{"compound": "MgO in the rock-salt structure with Be occupying 2 of the 16 Mg sites in the cell", "system": "one quasi-random cell, (111) film clamped to the lattice of VN, space group P1, pseudocubic axes a ≤ b ≤ c, single domain at 0 K and fixed strain", "method": "DFT (PBEsol)", "remark": "not checked against measurements; r2SCAN+rVV10 missed a lab check of how strain shifts anatase's soft mode; r2SCAN+rVV10 misses the rise in permittivity seen in real (Be,Mg)O films", "electric-field-induced polarisation at 1 MV/cm along the softer of the two film-normal directions [μC/cm²]": 0.80, "out-of-plane W_st at 1 MV/cm (softer field polarity) [J/cm³]": 0.40}
{"compound": "SrTiO3 perovskite", "system": "(110) film at -0.5% biaxial strain, space group Cm, pseudocubic axes a ≤ b, single domain at 0 K and fixed strain", "method": "r²SCAN+rVV10 with PBEsol's Born charges and ε∞", "remark": "this method missed its lab check; functionals disagree on whether it's polar; seems to include a switch that may be irreversible; the cell is polar, so this may be a frozen ferroelectric's response; its symmetry isn't settled; r2SCAN+rVV10 missed a lab check of how strain shifts anatase's soft mode; omits the quantum motion that keeps real SrTiO3 non-polar", "electric-field-induced polarisation at 1 MV/cm along the softer of the two film-normal directions [μC/cm²]": 30.42, "out-of-plane W_st at 1 MV/cm (softer field polarity) [J/cm³]": 5.60}
{"compound": "SrTiO3 perovskite", "system": "(001) film clamped to the lattice of LaNiO3, space group I4cm, pseudocubic axes a ≤ b, single domain at 0 K and fixed strain", "method": "DFT (LDA)", "remark": "the same calculation in r2SCAN+rVV10 missed its lab check; seems to include a switch that may be irreversible; the cell is polar, so this may be a frozen ferroelectric's response; r2SCAN+rVV10 missed a lab check of how strain shifts anatase's soft mode; omits the quantum motion that keeps real SrTiO3 non-polar", "electric-field-induced polarisation at 1 MV/cm along the softer of the two film-normal directions [μC/cm²]": 47.27, "out-of-plane W_st at 1 MV/cm (softer field polarity) [J/cm³]": 2.35}
{"compound": "rutile-structured TiO2 with Ti-site Hf substitution (1 in 8 f.u.)", "system": "(001) film at +2% biaxial strain, space group P1, the ideal rutile cell's axes a ≤ b, single domain at 0 K and fixed strain", "method": "DFT (PBEsol)", "remark": "the same calculation in r2SCAN+rVV10 missed its lab check; functionals disagree on how polar it is; the cell is polar, so this may be a frozen ferroelectric's response; r2SCAN+rVV10 missed a lab check of how strain shifts anatase's soft mode; undoped rutile TiO2 comes out much too soft", "electric-field-induced polarisation at 1 MV/cm along the softer of the two film-normal directions [μC/cm²]": 18.48, "out-of-plane W_st at 1 MV/cm (softer field polarity) [J/cm³]": 8.56}